DFT results

HISS gives a thin film exposing the (100) face of FeCo$_{2}$Pt (roughly 7 angstroms thick) a calculated bandgap of 0.00 eV.

SOGGA predicts that monoclinic Ba$_{2}$SnTe$_{3}$ (C2/c) has a calculated bandgap of 1.67 eV.

r2SCAN+D3(BJ)-ATM predicts that the trigonal LiLuTe$_{2}$ (11$\bar{2}$0) surface (P$\bar{3}$m1) (8.4 Å thin film) has a calculated bandgap of 2.07 eV.

r2SCAN+rVV10 predicts that the L12 TiCo$_{3}$ (311) surface (Pm$\bar{3}$m) (4.3 Å thin film) (remark: doubtful) has a calculated bandgap of 0.00 eV.

HSE06 hybrid DFT predicts that the (001) surface of HfTi5Ga6 (Immm) (11.9 Å film) has a calculated bandgap of 0.00 eV.

r2SCAN+D3(BJ) gives monoclinic TaNbMoWSe$_{8}$ (Pm) a calculated bandgap of 0.00 eV.

DFT (PBEsol) gives Cu4In (Imma) a calculated bandgap of 0.00 eV.

HSE06 hybrid DFT gives the tetragonal VPt (110) surface (P4/mmm) (17.0 Å thin film) a calculated bandgap of 0.00 eV.

HSE06 hybrid DFT predicts that a (001) film of Ir2Ni (about 12 Å thick ({110} on the underlying cubic axes)) has a calculated bandgap of 0.00 eV.

HSE06 hybrid DFT predicts that the monoclinic AuAlS$_{2}$ (110) surface (P2/c) (15.7 Å thin film) has a calculated bandgap of 1.77 eV.

HSE06 hybrid DFT gives the orthorhombic Ti$_{3}$MoPt (001) surface (Cmcm) (4.4 Å thin film) a calculated bandgap of 0.00 eV.

HSE12s gives Zn3S2Se (Cmc21) a calculated bandgap of 3.05 eV.